r²SCAN+rVV10 run on non-crystalline HfO2 with 6.7 surface OH groups per square nanometer, reaction O-[C2H6ClSi]* + Hf(NMe2)4 → O-Hf(NMe2)3* + [C2H6ClSi]NMe2 (Hf(NMe2)4 = tetrakis(dimethylamido)hafnium) at a full inhibitor layer of dichlorodimethylsilane (bound by SiMe2Cl2 + H* → SiC2H6Cl* + HCl; 3.3 per nm²), cell footprint 1.19 nm² (remark: an unconfirmed saddle; one patch of a glass that a learned potential made) finished: transition-state Bader charge of the reacting O atom = -1.50 e, transition-state Bader charge of the reacting Si atom = 3.00 e, transition-state Bader charge of the reacting Hf atom = 2.42 e, transition-state Bader charge of the reacting N atom = -1.24 e